Simulation summary

* CuIn3As2S2 (P-4m2): BEEF-vdW lowest q = 0 optical phonon frequency ν_opt (minus sign if imaginary) 43.77 cm-1
* Ir₂FeZn (Fm3̄m, cubic): PBEsol lowest q = 0 optical phonon frequency ν_opt (minus sign if imaginary) 149.8 cm-1
* Na2InGaSe4 (I-4): r²SCAN lowest q = 0 optical phonon frequency ν_opt (minus sign if imaginary) 53.88 cm-1
* Cd₂Hg₅Te₇ (R3̄m, rhombohedral): PET-OMat-S (machine-learned potential) lowest q = 0 optical phonon frequency ν_opt (minus sign if imaginary) -57.95 cm-1